DFT results

According to ωB97X-D3(BJ), the reactant complex of the gas-phase protolysis RuCl4 + (CH3)3CNH2 → Ru((CH3)3CNH)Cl3 + HCl (singlet) (remark: spin-contaminated) has a Ru-Cl distance (bond that the reaction breaks) of 2.23 Å, a Ru-Cl Mayer bond order (bond that the reaction breaks) of 1.01, a H-N distance (bond that the reaction breaks) of 1.02 Å, a H-N Mayer bond order (bond that the reaction breaks) of 0.94, a Ru-N distance (bond that the reaction forms) of 2.16 Å and a Ru-N Mayer bond order (bond that the reaction forms) of 0.49.